{"formula": "SrSb2SeF", "sg": "No. 63", "xc": "rev-vdW-DF2", "D_calc [g/cm3]": 5.52, "electronic density of states at the Fermi level N(E_F) [per eV per atom]": 0.21}
{"formula": "Rb2TlBiF6", "sg": "No. 225", "xc": "r2SCAN+rVV10", "D_calc [g/cm3]": 5.18, "cohesive energy (E_coh) [eV per atom]": 3.74}
{"formula": "Ti2MoSn", "sg": "No. 63", "xc": "DFT (r2SCAN)", "D_calc [g/cm3]": 7.49, "electronic density of states at the Fermi level N(E_F) [per eV per atom]": 0.345}
{"formula": "inverse spinel magnesium gallate", "sg": "No. 74", "xc": "DFT (r2SCAN)", "D_calc [g/cm3]": 5.35, "formation energy ΔE_cp relative to the most competing phases [meV/atom]": 6, "cohesive energy (E_coh) [eV per atom]": 5.07, "experiment": "MgGa2O4 (inverse spinel, Fd-3m): density = 5.33 g/cm³"}
{"formula": "ordered BaSn0.5Ge0.5O3", "sg": "No. 225", "xc": "DFT (r2SCAN)", "D_calc [g/cm3]": 7.20, "formation energy ΔE_cp relative to the most competing phases [meV/atom]": 84, "cohesive energy (E_coh) [eV per atom]": 5.22}
{"formula": "BaPr4Pt5", "sg": "No. 63", "xc": "r2SCAN+rVV10", "D_calc [g/cm3]": 11.08, "formation energy ΔE_cp relative to the most competing phases [meV/atom]": 37, "electronic density of states at the Fermi level N(E_F) [per eV per atom]": 0.57}
{"formula": "TmPd4Al", "sg": "No. 139", "xc": "DFT (r2SCAN)", "D_calc [g/cm3]": 10.88, "formation energy ΔE_cp relative to the most competing phases [meV/atom]": -13, "electronic density of states at the Fermi level N(E_F) [per eV per atom]": 0.20}
{"formula": "magnesium selenite", "sg": "No. 62", "xc": "r2SCAN+rVV10", "D_calc [g/cm3]": 4.48, "formation energy ΔE_cp relative to the most competing phases [meV/atom]": 17, "cohesive energy (E_coh) [eV per atom]": 4.43}
{"formula": "SmVO4", "sg": "I41/amd", "xc": "DFT (r2SCAN)", "D_calc [g/cm3]": 5.22, "formation energy ΔE_cp relative to the most competing phases [meV/atom]": -237}
{"formula": "Zr8Ti2Sb7", "sg": "No. 149", "xc": "DFT (r2SCAN)", "D_calc [g/cm3]": 7.55, "formation energy ΔE_cp relative to the most competing phases [meV/atom]": 17, "cohesive energy (E_coh) [eV per atom]": 5.05, "electronic density of states at the Fermi level N(E_F) [per eV per atom]": 0.63}
{"formula": "Pb4O3I2", "sg": "No. 21", "xc": "r2SCAN+rVV10", "D_calc [g/cm3]": 8.25, "formation energy ΔE_cp relative to the most competing phases [meV/atom]": 54, "cohesive energy (E_coh) [eV per atom]": 3.74}
{"formula": "CaBeAl3", "sg": "No. 107", "xc": "DFT (r2SCAN)", "D_calc [g/cm3]": 2.36, "formation energy ΔE_cp relative to the most competing phases [meV/atom]": 2, "electronic density of states at the Fermi level N(E_F) [per eV per atom]": 0.21}